Computed values

orthorhombic PtPdNa2P2S8 [Fmmm, orthorhombic] was studied in r2SCAN, where its mean distance from Pt to its 4 nearest neighbours equals 2.331 Å.